lithium aluminide in Fd-3m, at the lattice parameters of LiZn by r²SCAN → near-Fermi-level density of states (DOS, window half-width ≈ 0.2 eV) 0.124 states/eV per atom
WRu2In in Fm-3m, on the lattice of WRu2Al by WC → near-Fermi-level density of states (DOS, window half-width ≈ 0.2 eV) 1.056 states/eV per atom, mean Fermi speed 2.414 10⁵ m/s
intermetallic RuCu2Al3 in P4/mmm by DFT-LDA → near-Fermi-level density of states (DOS, window half-width ≈ 0.2 eV) 0.204 states/eV per atom
lanthanum ruthenium silicide (LaRu2Si2) in I4/mmm, at the lattice parameters of LaNi2Si2 by r²SCAN → near-Fermi-level density of states (DOS, window half-width ≈ 0.2 eV) 0.398 states/eV per atom, Drude plasma energy ħω_p averaged over directions 4.715 eV, intraband plasma frequency ω_p (E ∥ ab) 3.769 eV, bare c-axis plasma frequency ω_p,c 6.186 eV, orientationally averaged ρλ figure of merit 14.39 10⁻¹⁶ Ω m², bulk resistivity × MFP, basal plane 21.86 10⁻¹⁶ Ω m²
intermetallic PtAg3 in Pmmm by DFT-LDA → near-Fermi-level density of states (DOS, window half-width ≈ 0.2 eV) 0.339 states/eV per atom, mean Fermi speed 7.945 10⁵ m/s, Drude plasma energy ħω_p averaged over directions 6.566 eV, orientationally averaged ρλ figure of merit 10.61 10⁻¹⁶ Ω m²
tungsten titanium carbide (WTiC2) in P-6m2, at the lattice parameters of WMoC2 by WC → near-Fermi-level density of states (DOS, window half-width ≈ 0.2 eV) 0.684 states/eV per atom, mean Fermi speed 2.751 10⁵ m/s
yttrium boride (Y2B) in R-3m by r2SCAN+rVV10 → near-Fermi-level density of states (DOS, window half-width ≈ 0.2 eV) 1.756 states/eV per atom, mean Fermi speed 1.591 10⁵ m/s
intermetallic Cu2RhPt in P4mm by GGA-PBEsol → near-Fermi-level density of states (DOS, window half-width ≈ 0.2 eV) 1.164 states/eV per atom, mean Fermi speed 2.898 10⁵ m/s, Hill-averaged shear modulus G_H 83.04 GPa, isotropic Young's modulus in the Voigt–Reuss–Hill (VRH) scheme 221.4 GPa, elastic tensor component C11 351.9 GPa, elastic tensor component C12 149.1 GPa